Calculated properties

[hybrid DFT (HSE06)] monoclinic hafnium oxide (P2_1/c, No. 14), In_Hf–Ti_Hf center, charge 0, spin 1/2, about C1 symmetry, nucleus: O with 1 Ti at 2.05 Å, 1 Hf at 2.21 Å and 1 In at 2.34 Å, with the most spin (remark: a lower, rearranged state exists): Np↑ − Np↓ in the atom's PAW sphere = 0.683 electrons
[hybrid DFT (HSE06)] gallium nitride, Ca_Ga–Ca_Ga center, charge -1, spin 1/2, about Cs symmetry, nucleus: N with 2 Ga at 1.91 Å and 2 Ca at 2.24 to 2.29 Å, with the most spin: Np↑ − Np↓ in the atom's PAW sphere = 0.525 electrons
[hybrid DFT (HSE06)] zircon-type hafnium silicate, point defect Sc_Hf, charge +1, spin 1, about C1 symmetry, nucleus: O with 1 Si at 1.65 Å and 2 Hf at 2.18 to 2.28 Å, 4.39 Å from the atom with the most spin (remark: a lower, rearranged state exists): Np↑ − Np↓ in the atom's PAW sphere = 0.207 electrons
[hybrid DFT (HSE06)] wurtzite AlN (P63mc), Cr on Al's site, charge +2, spin 1/2, about Cs symmetry, nucleus: N with 1 Cr at 1.81 Å and 3 Al at 1.97 to 1.98 Å, 1.81 Å from the atom with the most spin: Np↑ − Np↓ in the atom's PAW sphere = -0.020 electrons